First-principles data

| formula | symmetry | functional | volume [Å3/atom] |
|---|---|---|---|
| SnIn | No. 12 | DFT (PBEsol) | 26.1 |